Calculated properties

Crystal	System	Functional	Remark	Pt–O distance in the transition state, breaking bond [angstrom]	Imaginary frequency of the transition state (magnitude, rigid slab) [cm^-1]	net atomic Bader charges summed over the adsorbate in the transition state [e]	ZPE difference between transition state and initial state [eV]
formation of Pt(acac)* and acac* from Pt(acac)2* on Pt(111)	acac: acetylacetonate	rev-vdW-DF2	DFT didn't follow the whole path; the saddle is mainly another motion than the bond's breaking	3.32	10	0.09	-0.09